TS2 of the aqueous In(OH)2(H2O)-NHIn(OH)2(H2O) + F⁻ reaction (In–N cleavage, cluster model of InN), 3 further explicit waters, etchant at 1 mol/L, a path on which the metal first binds the new group; at this point: In-N breaks
functional: B3LYP-D4/C-PCM
magnitude of the unstable-mode frequency: 148 1/cm

the transition state in the aqueous cleavage of the Hf-O bond of Hf(OH)3-OZr(OH)3 (a cluster model of doped or mixed HfO2) by acid hydrolysis with H3O⁺, 3 further explicit waters, etchant at 1 mol/L, hydrolysis; at this point: Hf-O breaks
functional: B3LYP-D4/C-PCM
magnitude of the unstable-mode frequency: 62 1/cm

the transition state of the gas-phase protolysis GeCl4 + (CH3)3CNH2 → GeCl3NHC(CH3)3 + HCl, singlet path
functional: ωB97X-D3(BJ)
abs(ν_imag): 115 1/cm
Hirshfeld charge of the first reactant fragment: -0.31 e

TS of the protolysis SiHCl2I(g) + HI(g) → SiCl2I2(g) + H2(g), via the spin-singlet route
functional: ωB97X-D3(BJ)
abs(ν_imag): 874 1/cm
Si–H distance for the extra bond between the two reactants: 1.80 angstrom
MBO(Si–H) for the additional bond between reactants 1 and 2: 0.23
Hirshfeld charge of the first reactant fragment: 0.14 e

the transition state of the gas-phase ligand exchange Ir(acac)(cod) + AlCl3 → Ir(cod)Cl + Al(acac)Cl2, singlet path, step 2 of 2; acac: acetylacetonate, cod: 1,5-cyclooctadiene
functional: ωB97X-D3(BJ)
abs(ν_imag): 55 1/cm
Ir–Cl distance for the extra bond between the two reactants: 3.02 angstrom
MBO(Ir–Cl) for the additional bond between reactants 1 and 2: 0.15
Hirshfeld charge of the first reactant fragment: 0.25 e

TS for the homogeneous vapor-phase exchange of ligands that converts SiBr4 and SiH(CH3)3 into SiHBr3 and SiBr(CH3)3, via the spin-singlet route
functional: ωB97X-D3(BJ)
abs(ν_imag): 210 1/cm
Si-Si bond length, additional bond between the reaction partners: 2.99 angstrom
Mayer bond order of the additional Si–Si bond between the two reactants: 0.16
Hirshfeld charge of the first reactant fragment: -0.21 e

the transition state of the gas-phase abstraction W((CH3)3CN)2(N(CH3)2)2 + H → W((CH3)3CN)2(CH3NCH2)(N(CH3)2) + H2, doublet path
functional: ωB97X-D3(BJ)
abs(ν_imag): 1207 1/cm
Hirshfeld charge of the first reactant fragment: 0.07 e
net spin population on the first reactant fragment: 0.50

first transition state for cleavage of the Y–O bond in the Y2O3 cluster model Y(OH)2(H2O)-OY(OH)2(H2O) by HF2⁻ in aqueous solution, 3 further explicit waters, etchant at 1 mol/L, a path on which the metal first binds the new group; at this point: Y-F forms
functional: B3LYP-D4/C-PCM
magnitude of the unstable-mode frequency: 107 1/cm
entering group–reaction centre–leaving group angle: 141 deg